Calculated properties

[TPSS] BaCaTiZrO6 (space group F-43m), on the lattice of SrCaTiZrO6 (remark: doubtful): directionally averaged hole effective mass (harmonic mean) = 1.208 m_0